r2SCAN+rVV10 predicts that monoclinic HfO2, space group P21/c, doped with barium (6.25% of cation sites) and containing 3.12% compensating oxygen vacancies (epitaxially strained to the (111) plane of the polar phase at -2% biaxial strain, in its own lowest-energy orientation, single Hf30Ba2O62 SQS) (remark: the monoclinic phase is strongly distorted) has a mean Born effective charge of Ba of 2.85 e, a mean Born effective charge of Hf of 5.11 e and a mean Born effective charge of O of -2.56 e.